* H-covered AlN(0001) surface with (2×2) periodicity and N adatoms, reaction GeH4(g) + H* → GeH3* + H2(g) (exchange with a surface group; the molecule's H atom bonds to the surface group's H atom, and the rest of the molecule stays on the surface) at a surface N adatom, slab model with a 1.00 nm² lateral cell: HSE06-D3(BJ)//r2SCAN+rVV10 (remark: not checked against measurements; other bonds change too; the product isn't quite the equation's) energy of reaction between isolated reactants and isolated products 2.32 eV, E_des of the gaseous product 0.12 eV
* reaction Rh(acac)(cod)* → Rh(cod)* + acac* on Rh(211), acac: acetylacetonate, cod: 1,5-cyclooctadiene: RPBE//rev-vdW-DF2 (remark: this method puts whole depositions too far uphill) surface reaction energy ΔE, each adsorbate in its own cell -1.26 eV
* bond scission in CHOH* yielding HCO* + H* on Si-terminated HfSi(210) (axes chosen so that b < c < a): RPBE//rev-vdW-DF2 (remark: not checked against measurements) surface reaction energy ΔE, each adsorbate in its own cell -0.45 eV
* reaction Al(iPr-amd)I* → Al(iPr-amd)* + I* on Al/Cu-terminated θ-CuAl2(101), iPr-amd: N,N'-diisopropylacetamidinate: RPBE//rev-vdW-DF2 (remark: this method puts whole depositions too far uphill) surface reaction energy ΔE, each adsorbate in its own cell -0.45 eV
* otherwise clean Si0.5Ge0.5 (001) surface with its 2×1 reconstruction, reaction Cl* + H* → HCl(g) (recombinative desorption) at the two atoms of one dimer (Si-Cl and Si-H), slab model with a 2.46 nm² lateral cell: HSE06-D3(BJ)//r2SCAN+rVV10 (remark: not checked against measurements; one random arrangement of the alloy) ΔE to the non-interacting products (reaction energy) 2.77 eV
* H-terminated GaN(0001) apart from the reaction site, reaction SiH3* + H* → SiH4(g) (recombinative desorption) at two neighbouring top atoms (Ga-SiH3 and Ga-H), H on 3 of every 4 surface atoms, 1.05 nm² slab cell: rev-vdW-DF2//r2SCAN+rVV10 (remark: not checked against measurements; the surface rearranged as it relaxed) ΔE to the non-interacting products (reaction energy) 2.40 eV, E_rxn, adsorbed final state, no desorption 2.03 eV, E_des of the gaseous product 0.36 eV
* fluorosilicate glass (SiOF) with 7% F (modelled as Si36F8O68), reaction Si-O + HBr → Si-Br + H-O of one molecule with one Si-O bond, mean over 3 typical bonds: r2SCAN+rVV10 (remark: this method missed its lab check on reaction energies; the glass is a bond-switching model; at some sites the attacked bond doesn't fully break) energy of reaction from the separated gas molecule and glass, negative when energetically favored 1.11 eV
* surface dissociation of adsorbed O2 to 2 adsorbed O atoms on the aluminum-terminated (100) facet of NiAl: RPBE//rev-vdW-DF2 (remark: not checked against measurements) surface reaction energy ΔE, each adsorbate in its own cell -4.42 eV
* surface reaction Zr(C2H5)Cl3* → ZrCl3* + C2H5* over Al-terminated D0_23-ZrAl3(110): optB88-vdW//rev-vdW-DF2 (remark: this method puts whole depositions too far uphill) surface reaction energy ΔE, each adsorbate in its own cell 0.41 eV
* bare (110) facet of InAs, etch step (*As)(*Br)InBr2 → the surface without it + InBr3(g) (InBr3 leaving; once the site has reacted with 3 Br2), periodic surface cell, 1.57 nm² in area: ωB97M-V//r2SCAN+rVV10 (remark: not checked against measurements) ΔEr for forming the separated products 1.42 eV
* hydroxylated HfO2(-111) of the monoclinic phase, with 2.3 terminal and 2.3 bridging OH groups per nm², reaction O-H* + O-ZrCl3* → (O)2ZrCl2* + HCl (later ligand exchange; following O-H* + ZrCl4 → O-ZrCl3* + HCl; the grafted Zr is bonded to two O and one OH of the surface), simulation box cross-sectional area: 1.31 nm2: RPBE//r2SCAN+rVV10 (remark: not checked against measurements) E(separated products) − E(initial state) 1.18 eV, reaction energy to the infinitely separated products, at the most favorable site found 0.81 eV, E_adsorbed products − E_reactants, before desorption 1.24 eV, desorption energy E_des of the gaseous product -0.06 eV
* adsorbate-free α-Al2O3(1-102), etch step *AlCl + HCl(g) → *AlCl-Cl + H (on 1 O) (HCl splitting its H-Cl bond; once the site has reacted with 1 HCl), simulation box with 1.22 nm² in-plane area: r2SCAN+rVV10 (remark: not checked against measurements; other bonds change too) relative energy of the product (separated reactants = 0) -1.38 eV
* Si(100)-(2×1):F with one F on each dimer atom, etch step (*Si)2(*SiF)GeF + F(g) → (*Si)(*SiF)GeF2 + *Si• (F• breaking the Ge-Si back bond, from the Ge side; Ge in place of the reacting Si atom), periodic surface cell, 1.18 nm² in area: HSE06-D3(BJ)//r2SCAN+rVV10 with a ωB97M-V cluster correction (remark: not checked against measurements; its electronic state is in doubt) energy of reaction, separated reactants to product -2.70 eV
* GaF3(01-12) with a single GaF3 unit added, ligand transfer F* + HCl → Cl* + HF, which hands Cl to the added Ga atom (originally bonded to 6 F), periodic surface cell, 2.01 nm² in area: rev-vdW-DF2//r2SCAN+rVV10 (remark: not checked against measurements; a surface atom is also pulled from its site; the product has a lower form) E_rxn, isolated reactants to isolated products -0.17 eV, desorption energy (E_des) of the gas-phase product 1.22 eV
* reaction Ti(CH3CH(CH3)O)* → Ti* + CH3CH(CH3)O* on Si/Ti-terminated C54-TiSi2(131) (axes a < b < c): RPBE//rev-vdW-DF2 (remark: this method puts whole depositions too far uphill) surface reaction energy ΔE, each adsorbate in its own cell 0.51 eV
* amorphous SiBCN containing 8 atomic percent hydrogen (modeled as Si28B24N54C8H10), reaction Si-N + HBr → Si-Br + H-N of one molecule with one Si-N bond, single 1.76 Å bond chosen for low ETS, 4 N around the attacked Si, 1 H and 2 Si around the leaving N, whose other bonds make 123° and 123° with this one: PBE0-D3(BJ) on r2SCAN+rVV10 geometries (remark: the same calculation in r2SCAN+rVV10 missed its lab check on reaction energies; the glass is a bond-switching model; this glass's gap and easiest reactions may be those of defects; the molecule splits at another bond first; the attacked bond doesn't fully break) energy of reaction from the separated gas molecule and glass, negative when energetically favored -1.21 eV
* α-cristobalite SiO2(101) slab with 4.9 single Si–OH groups per square nanometer of surface, reaction O-H* + O-Sn(NMe2)3* → (O)2Sn(NMe2)2* + HNMe2 (later ligand exchange; following O-H* + Sn(NMe2)4 → O-Sn(NMe2)3* + HNMe2; the grafted Sn is bonded to one O of the surface), simulation box cross-sectional area: 1.63 nm2: r2SCAN+rVV10 (remark: not checked against measurements) E(separated products) − E(initial state) 0.04 eV, reaction energy to the infinitely separated products, at the most favorable site found -0.09 eV, E_adsorbed products − E_reactants, before desorption -0.27 eV, desorption energy E_des of the gaseous product 0.32 eV
* reaction Al(CH3)* → Al* + CH3* on Al-terminated Al3Ti(110) precovered with 10.7 C per nm², slab area 1.4 × 10⁻¹⁴ cm² per cell: r2SCAN+rVV10//rev-vdW-DF2 (remark: this method puts whole depositions too far uphill; the surface itself rearranges; the layer rearranges into a lower form than its reference; the layer has a lower arrangement that the search missed; may include a further rebuilding of the surface) surface reaction energy ΔE, each adsorbate in its own cell -0.21 eV
* CH3NC(CH3)O* + O* → CH3C(O)NCH2* + OH* on Ni(111): rev-vdW-DF2 (remark: not checked against measurements) surface reaction energy ΔE, each adsorbate in its own cell 0.17 eV
* hydroxylated ZrO2(-111) of the monoclinic phase, with 4.5 bridging OH groups per nm², reaction O-H* + Sn(NMe2)4 → O-Sn(NMe2)3* + HNMe2 (first ligand exchange), simulation box cross-sectional area: 1.33 nm2: rev-vdW-DF2//r2SCAN+rVV10 (remark: not checked against measurements) E(separated products) − E(separated reactants) -1.56 eV, reaction energy at the best site found, after byproduct desorption and relative to the separated reactants -2.40 eV, energy of the adsorbed products relative to the separated reactants, prior to desorption -2.01 eV, desorption energy E_des of the gaseous product 0.45 eV
* splitting of Al(CH3)ClF* into AlClF* + CH3* on the mixed aluminum/ruthenium-terminated RuAl(110) surface: r2SCAN+rVV10//rev-vdW-DF2 (remark: this method puts whole depositions too far uphill; the slab's lower magnetic state isn't used) surface reaction energy ΔE, each adsorbate in its own cell -0.13 eV
* reaction H2* + Cl* → HCl* + H* on Al/Cu-terminated η2-CuAl(001) (axes b < c < a): optB88-vdW//rev-vdW-DF2 (remark: not checked against measurements) surface reaction energy ΔE, each adsorbate in its own cell 1.35 eV
* CH3OH* decomposition to CH3O* and H* on the (110) face of molybdenum carrying 2.3 acetylacetonate groups per square nanometer, 1.75 nm² cell, acac: acetylacetonate: rev-vdW-DF2 (remark: not checked against measurements; the layer has a lower arrangement that the search missed) surface reaction energy ΔE, each adsorbate in its own cell -1.31 eV
* hydrogenated amorphous silicon, with 10% H (modelled as H12Si108), reaction Si-H + HCl → Si-Cl + H2 of one molecule with one Si-H bond, at one 1.49 Å bond picked as typical, with the attacked Si bonded to 2 H and 2 Si, and the leaving H to 1 Si: rev-vdW-DF2 on r2SCAN+rVV10 geometries (remark: the same calculation in r2SCAN+rVV10 missed its lab check on reaction energies; a learned potential made the glass; some cells of the glass have a lower form) reaction energy (relative to the gas-phase molecule and pristine glass, by-product in the gas phase, negative if exothermic) -0.27 eV
* splitting of CH3C(O)2CHC(CH3)O* into co-products CH3C(CH)O* and CH3C(O)O* on the (111) face of platinum: optB88-vdW//rev-vdW-DF2 (remark: not checked against measurements) surface reaction energy ΔE, each adsorbate in its own cell -1.45 eV
* the reaction NiCl2* → NiCl* + Cl* on Ni-terminated δ-Ni2Si(100) (axes b < a < c) precovered with 5.7 I per nm², 1.05 nm² cell: optB88-vdW//rev-vdW-DF2 (remark: this method puts whole depositions too far uphill; it may split as it lands) surface reaction energy ΔE, each adsorbate in its own cell -0.10 eV
* the reaction SiClN(C(CH3)(NCH3))(CH3)* → SiN(C(CH3)(NCH3))(CH3)* + Cl* on Co/Si-terminated CoSi2(110): RPBE//rev-vdW-DF2 (remark: not checked against measurements) surface reaction energy ΔE, each adsorbate in its own cell -0.72 eV
* reaction Si(CH3)3(OCH(CH2N(CH3)2)(CH3))* → Si(CH3)2(OCH(CH2N(CH3)2)(CH3))* + CH3* on Cu(111): r2SCAN+rVV10//rev-vdW-DF2 (remark: not checked against measurements) surface reaction energy ΔE, each adsorbate in its own cell 0.08 eV
* the reaction CH3OH* → CH3O* + H* on Ru(0001) precovered with 1.3 (Cp) per nm², 1.59 nm² cell: r2SCAN+rVV10//rev-vdW-DF2 (remark: not checked against measurements) surface reaction energy ΔE, each adsorbate in its own cell -0.75 eV
* the reaction MoP* → Mo* + P* on Mo/N-terminated β-Mo2N(001): RPBE//rev-vdW-DF2 (remark: this method puts whole depositions too far uphill) surface reaction energy ΔE, each adsorbate in its own cell 0.11 eV
* amorphous Nb2O5, reaction Nb-O + CH3OH → Nb-OCH3 + H-O of one molecule with one Nb-O bond, mean over 3 typical bonds: PBE0-D3(BJ) on r2SCAN+rVV10 geometries (remark: the same calculation in r2SCAN+rVV10 missed its lab check on reaction energies; a learned potential made the glass; the search is unsure in glasses with a metal; at some sites the attacked bond doesn't fully break; the search may have missed a lower form; at some sites it includes a lasting rearrangement of the glass) energy of reaction from the separated gas molecule and glass, negative when energetically favored 0.46 eV
* conversion of Ta(N(CH3)2)5(NH3)* to Ta(N(CH3)2)4(NH3)* + N(CH3)2* on the N-terminated (10-11) facet of ε-TaN: rev-vdW-DF2 (remark: this method puts whole depositions too far uphill) surface reaction energy ΔE, each adsorbate in its own cell -2.98 eV